According to r2SCAN meta-GGA, CoFeSc2O6 in R3, No. 146 (remark: doubtful) has a volume of 10.8 Å³ per atom.